[HSE06] GaAl3P4 (Amm2): theoretical direct gap Eg,dir = 2.306 eV, hole effective mass (harmonic mean over directions) = 0.310 mₑ
[B3LYP] F7PPb (P-1): theoretical direct gap Eg,dir = 7.546 eV
[WC] BaLa2MgS5 (barium lanthanum magnesium sulfide) (I4/mcm): theoretical direct gap Eg,dir = 1.263 eV
[AK13] C2H18CdN2O12S2 (P-1), +1.6% biaxial strain in the (001) plane: theoretical direct gap Eg,dir = 6.376 eV